Calculated properties

Formula & System & Functional & Remark & Result \\
\hline
free-standing (100) slab of polar orthorhombic (Pca21) ZrO2 with 6 cation layers & c-axis polarization, clean 1×2 cell, 2 substitutional Lu on Zr and 1 O vacancy per 51 Å² cell, dopants at mid-thickness & LDA on r²SCAN+rVV10 geometries & not checked against measurements; the doped film is only metastable; includes a rearrangement of a face & solution energy of lutetium for host + bixbyite Lu2O3 → Lu-doped host + monoclinic ZrO2 0.434 eV per Lu; magnitude of the dopant-induced change in the vacuum potential step across the slab 0.25 eV \\
vacuum-separated Hf0.5Zr0.5O2 (001) slab containing 6 cation layers and constructed from the monoclinic structure (space group P21/c) & layer-ordered Hf/Zr, (2×1) surface cell, no adsorbates, 2 Lu on Hf sites with 1 O vacancy per 53 Å² cell, dopants in the middle layers & PBEsol on r²SCAN+rVV10 geometries & not checked against measurements & solution energy of lutetium for host + bixbyite Lu2O3 → Lu-doped host + monoclinic HfO2 0.531 eV per Lu \\